Computed values

Q: What does MS-B86bl give for GdPt2Ge2 (space group P4/nmm, No. 129) (remark: doubtful: it includes the strain energy of another functional's geometry)?
A: The heat of formation is -0.97 eV/atom.

Task: estimate the OFR2 result for MnGeSe4 (space group P2/m, No. 10).
Answer: magnetic moment 0.46 μ_B/atom

Task: estimate the PBEsol result for the (1 0 0) face of YCo2P2 (space group P4/nmm, No. 129) (3.9-Å-thick slab).
Answer: electronic density of states near the Fermi level (within about 0.2 eV) 0.663 states/eV per atom and maximum local spin moment 0.630 μB

Q: What does LDA give for Ca2FeSbO6 (space group P21/c) (remark: not the ground state)?
A: The maximum local spin moment is 4.091 μB.

Task: estimate the r2SCAN result for Sc4CPb2 (space group I4/mmm, No. 139).
Answer: a 4.478 Å, unit cell dimension c 15.07 Å, density 6.659 g/cm^3, average nearest-neighbour interatomic distance 2.489 Å and avg. distance from Pb to its 9 NNs 3.137 Å

Task: estimate the r2SCAN+D3(BJ) result for AgNCO (space group P2_1/m, No. 11).
Answer: calculated largest energy gap near the Fermi level 2.299 eV and calculated energy of the lowest unoccupied state relative to the highest occupied state 2.299 eV

Task: estimate the optB88-vdW result for LuScMn2Ru2Si4 (space group C222, No. 21).
Answer: calculated band gap 0.00 eV

Task: estimate the PBEsol result for a V_Tl^{×} center in KTlCl2 (space group R-3m, No. 166) (28-atom cell, μ_i = μ_i(pure element)).
Answer: E_form 2.37 eV